Calculated properties

(CH3)2NNH2 on CO-precovered Mo(110) (10.7 CO/nm²), lateral cell area: 1.12 nm²; rev-vdW-DF2; shortest bond from adsorbate N to surface Mo 2.31 Å; longest C-N bond length within the adsorbate 1.49 Å; N-N bond length within the adsorbate 1.47 Å